First-principles data

## HfO2 in Pca21, orthorhombic, vacancy on the oxygen sublattice next to strontium replacing hafnium, charge +1, spin 1/2, on the O site with 3 Hf at a mean 2.10 Å, about C1 symmetry, nucleus: O with 3 Hf at 2.07 to 2.81 Å, 1 O at 2.19 Å and 1 Sr at 2.67 Å, with the most spin
DD-PBE0 on HSE06 geometries results
remark: this charge is never the stable one; the electron may be partly the host's own
isotropic hyperfine interaction with the oxygen-17 nucleus: -48.8 MHz
¹⁷O dipolar hyperfine coupling T (A∥ = a_iso + 2T): -80.5 MHz
CQ(¹⁷O): -8.68 MHz
atomic spin population (Voronoi partitioning): 0.508 electrons

## ZrHfO4 in Pc, monoclinic, tungsten replacing hafnium, polar orthorhombic phase, Hf and Zr in alternate (001) planes, charge +1, spin 1/2, about C1 symmetry, nucleus: O with 1 W at 1.93 Å, 1 Hf at 2.23 Å and 1 Zr at 2.24 Å, 1.93 Å from the atom with the most spin
DD-PBE0 on HSE06 geometries results
isotropic hyperfine interaction with the oxygen-17 nucleus: 0.05 MHz
¹⁷O dipolar hyperfine coupling T (A∥ = a_iso + 2T): -9.40 MHz
CQ(¹⁷O): 4.01 MHz
atomic spin population (Voronoi partitioning): 0.061 electrons

## monoclinic ZrO2 in P21/c, Ni on Zr's site, charge +1, spin 1/2, about C1 symmetry, nucleus: O with 1 Ni at 1.85 Å and 2 Zr at 2.10 to 2.17 Å, 2.56 Å from the atom with the most spin
PBEsol on HSE06 geometries results
remark: a lower, rearranged state exists
isotropic hyperfine interaction with the oxygen-17 nucleus: -7.12 MHz
¹⁷O dipolar hyperfine coupling T (A∥ = a_iso + 2T): -10.6 MHz
CQ(¹⁷O): -6.93 MHz
atomic spin population (Voronoi partitioning): 0.062 electrons

## alpha-Al2O3 in R-3c, Hf on Al's site next to Zn on Al's site, charge +1, spin 1/2, about C1 symmetry, nucleus: O with 3 Al at 1.88 to 1.99 Å and 1 Zn at 1.95 Å, with the most spin
HSE06 results
remark: HSE06, which gave the structure, may spread the hole too far
isotropic hyperfine interaction with the oxygen-17 nucleus: -30.4 MHz
¹⁷O dipolar hyperfine coupling T (A∥ = a_iso + 2T): -65.7 MHz
CQ(¹⁷O): -8.47 MHz
asymmetry parameter of the electric-field-gradient (EFG) tensor: 0.34
atomic spin population (Voronoi partitioning): 0.395 electrons
integrated s spin density inside the atomic PAW sphere: 0.007 electrons

## β-Ga2O3, zirconium replacing gallium next to lithium replacing gallium, charge +1, spin 1, on the Ga site with 4 O at a mean 1.84 Å and the Ga site with 6 O at a mean 2.00 Å, about C1 symmetry, nucleus: O with 2 Ga at 1.89 to 2.01 Å and 1 Li at 1.92 Å, 2.99 Å from the atom with the most spin
HSE06 results
isotropic hyperfine interaction with the oxygen-17 nucleus: -29.4 MHz
¹⁷O dipolar hyperfine coupling T (A∥ = a_iso + 2T): -63.7 MHz
CQ(¹⁷O): -12.7 MHz
asymmetry parameter of the electric-field-gradient (EFG) tensor: 0.52
atomic spin population (Voronoi partitioning): 0.838 electrons
integrated s spin density inside the atomic PAW sphere: 0.013 electrons